When W₂TiSe₄Te₂ [#156] is calculated with PBEsol+SOC, the DOS within ~0.2 eV of E_F is 0.399 states/eV per atom.
We ran optB88-vdW on Ba2ZrSnN4 [I-4] and found that its ΔE_f is -0.93 eV per atom.
We ran HSEsol on Co3Pt [Pm-3m] and found that its mean atomic volume is 12.2 Å³/atom.
We ran r2SCAN+D3(BJ)-ATM on AlNbO4 [F-43m] and found that its mean atomic volume is 23.5 Å³/atom.
When AgCuMgSnTe4 [I-4] (-2% uniaxial strain along [001]) is calculated with HSE06 hybrid DFT, the calculated E_g is 0.91 eV.
When ScPdAs [F-43m] (on the lattice of ScPdSb) is calculated with PBEsol+DMFT, the calculated E_g is 0.00 eV.
When InGa₃NP₂As [#25] (+3% biaxial strain in the (001) plane) is calculated with r2SCAN meta-GGA, the first-shell Ga bond distance (max.) is 2.435 Å and the ε_zz (z normal to the (001) plane) is -3.087 %.
We ran r2SCAN meta-GGA on TaNb2Au3 [P4/mmm] (on the lattice of TaNb2Rh3) and found that its phonon contribution to the basal-plane electrical resistivity at 300 K is 8.845 μΩ·cm, its phonon-limited resistivity along the c axis at 300 K is 14.30 μΩ·cm, its electron-phonon mass enhancement parameter λ is 0.389 and its conduction-electron mean free path at 300 K is 9.064 nm.
When NaLiClI [#9] is calculated with HSE06+BSE, the E_B of the lowest-lying direct exciton is 0.763 eV, the E_opt (first bright exciton) is 4.227 eV and the index of refraction at 589 nm (excitons included) is 1.859.
We ran rVV10 on HfMoS₃Te [#156] (at 4 GPa) and found that its calculated E_g is 0.00 eV.
When MgHfPtZn [F-43m] (at 15 GPa) is calculated with r2SCAN meta-GGA (remark: without LO-TO splitting), the top zone-centre optical mode is 313 cm^-1.
We ran HSE06 hybrid DFT on Ta₅Mo₂ intermetallic [#166] and found that its ΔE_f is -0.14 eV per atom.
We ran PET-MAD-S 1.6 (machine-learned potential) on BaZnGeSi₂ [#119] and found that its ΔE_f is -0.25 eV per atom.
We ran DFT (PBEsol) on the cadmium indium hafnium oxide CdIn₂HfO₆ [#146] and found that its elastic stiffness coefficient c13 is 109.8 GPa, its elastic stiffness coefficient c33 is 199.1 GPa, its elastic stiffness coefficient c44 is 47.70 GPa, its isotropic Poisson ratio (VRH) is 0.350, its aggregate compressional wave velocity V_P is 5.407 km/s and its v_t (polycrystal) is 2.596 km/s.
We ran rev-vdW-DF2 on the magnesium aluminum selenide MgAl₂Se₄ [#121] and found that its lowest zone-center optical phonon frequency (negative if imaginary) is 87.80 cm^-1, its lattice thermal conductivity (κ_xx + κ_yy + κ_zz)/3 at 300 K is 10.58 W/m·K, its 300 K lattice thermal conductivity (LTC) transverse to the c axis is 12.88 W/m·K, its c-axis phonon thermal conductivity κ_ph at T = 300 K is 5.992 W/m·K and its isotopically pure lattice thermal conductivity κ_pure at 300 K, averaged over x, y and z is 11.14 W/m·K.
When Sn₂PbSiO₈ [#44] is calculated with DFT (PBEsol), the crystal density is 7.229 g/cm3, the mean nearest-neighbor separation is 1.911 Å, the lattice parameter a is 6.645 Å, the lattice parameter b is 6.654 Å, the unit cell dimension c is 6.241 Å and the mean Pb-site bond distance (CN = 6) is 2.141 Å.
When Au2S [Pn-3m] (at 1 GPa) is calculated with M05-2X, the calculated minimum direct band gap is 5.278 eV.
We ran HSE06 hybrid DFT on the zirconium niobium nitride ZrNb₂N [#129] and found that its mean atomic volume is 15.2 Å³/atom.
When the copper indium gallium selenide Cu₂InGaSe₄ [#121] is calculated with DFT (PBEsol), the mean atomic volume is 22.7 Å³/atom.
We ran HSEsol on the scandium yttrium indium oxide Sc₆YInO₁₂ [#148] and found that its lowest zone-center optical phonon frequency (negative if imaginary) is 117.3 cm^-1.
When Ga₅PAs₄ [#119] is calculated with r2SCAN+D3(BJ), the ΔE_f is -0.45 eV per atom.
When LaScPt₂Zn intermetallic [#119] (+3% biaxial strain in the (001) plane, other dimensions held) is calculated with r2SCAN meta-GGA (remark: without LO-TO splitting), the top zone-centre optical mode is 226 cm^-1.
When the magnesium vanadium oxide Mg₃VO₄ [#13] is calculated with r2SCAN meta-GGA (remark: without LO-TO splitting), the top zone-centre optical mode is 595 cm^-1.
When In3Al2As2NP2 [Cm] is calculated with DFT (PBEsol), the DOS within ~0.4 eV of E_F is 0.033 states/eV per atom, the maximum zone-centre vibrational frequency of the computational cell is 678.2 cm^-1 and the mixing enthalpy with respect to Cm In₃Al₂N₃P₂ and Cm In₃Al₂As₃P₂ is 1.194 meV/atom.